DFT results

Crystal	Symmetry	System	Theory	Length of lattice vector c [Å]	Mass density [g cm⁻³]	Average nearest-neighbor distance [Å]	Distance from tellurium to the closest atom in its first coordination shell [Å]	d$_{max}$ from Te to its first coordination shell [Å]	out-of-plane strain ε$_{⊥}$ for the (001) orientation [%]
CuAgHgSnTe4	I-4	+0.75% biaxial strain in the (001) plane	DFT-r2SCAN	12.60	6.433	2.669	2.576	2.878	-0.700